DFT results

gallium monosulfide (GaS), isolated sheet; PBE+D3(BJ); lattice constant a: 3.587 Å; mean distance to the nearest neighbour: 2.343 Å; height between the outermost atoms: 4.641 Å